First-principles data

Crystal & Case & Method & Remark & Result \\
\hline
Si on Ga's site near the interface of amorphous SiO2 on amorphous InGaZnO4 & 3.7 Å into the amorphous InGaZnO4 from interface 2, at a site bonded to 5 O & HSE06 & one site in one model; shallow levels aren't counted & only stable charge state within the gap of amorphous InGaZnO4 1 e \\
the gas-phase dissociative electron attachment e⁻ + LaH(OEt)2 → LaH(OEt)⁻ + OEt & - & ωB97M-V//ωB97X-D3(BJ) & not checked against measurements; a structure keeps a stray imaginary mode & thermochemical threshold at 0 K 4.14 eV \\